Computed values

N12 gives Tl2InH3F6 (space group C2/m) a m_e* of 0.63 m_0.
LDA predicts that Ti3Zn2Ga (space group P4/mmm) has a volume per atom of 14.4 A^3/atom.
HSE06 gives BaMgZnAl (space group F-43m) (at 1.5 gigapascals) a calculated band gap of 0.00 eV.
r²SCAN gives Sn2HfO4 (space group P4_2/mbc) (same cell size and shape as Sn2TiO4) a nearest-neighbor distance averaged over all atoms of 2.068 angstrom and a mean Hf-site bond distance (CN = 6) of 2.057 angstrom.
r2SCAN+D3(BJ) gives NaLa2C3O9F (space group P-6m2) a volume per atom of 12.1 A^3/atom.
r²SCAN predicts that NaCd2GaSe3S (space group Cm) has a total (electronic + ionic) dielectric constant of 8.9.
r2SCAN+SOC gives Hf2RuN3 (space group Immm) an electronic DOS in a window of about ±0.2 eV centered on the Fermi energy of 0.228 states/eV per atom.
LDA predicts that Ga4S4TeSe (space group Imm2) has a bulk modulus B of 32 GPa.
r²SCAN gives NaHS (space group I4/m) (-2.4% isotropic strain within the (001) plane) an out-of-plane strain ε_⊥ for the (001) orientation of 0.261 %.
MACE-MPA-0 (machine-learned potential) predicts that Pb2ZrTiO6 (space group Pm) (remark: doubtful: it relaxed to a cell whose proportions differ from the given one's by over 8%) has a volume per atom of 17.9 A^3/atom.
WC+SOC gives LiZrRhGe (space group F-43m) a calculated band gap of 1.53 eV.
vdW-DF2 predicts that InGeSbI6 (space group P312) has a volume per atom of 45.4 A^3/atom.
OFR2 gives MgSc2Al (space group Fm-3m) a calculated band gap of 0.00 eV.
r²SCAN gives SrCaMgTeO6 (space group Cm) a crystallographic density D_x of 5.156 g/cm^3, a nearest-neighbor distance averaged over all atoms of 2.035 angstrom, a lattice constant a of 9.578 angstrom, a length of lattice vector b of 5.549 angstrom, a c lattice constant of 5.578 angstrom and a conventional unit cell angle β of 125.3 °.
OFR2 predicts that Na3AlGa2O6 (space group C2/m) has a volume per atom of 10.0 A^3/atom.
PBEsol gives Ba2H3Cl (space group P-3m1) (remark: doubtful) a reciprocal of the direction-averaged inverse hole effective mass of 0.346 m_0.